First-principles data

Ag2Zn2InGa (Pm) / DFT (PBEsol) / electronic DOS in a window of about ±0.4 eV centered on the Fermi energy 0.320 states/eV per atom / ΔH_mix relative to AgZnGa (P3m1) and AgZnIn (P3m1) 4.723 meV per atom